First-principles data

IO2F (space group Cc) (ε_biax = +1% in the (010) plane) was studied in TASK, where its calculated minimum vertical band gap equals 3.242 eV.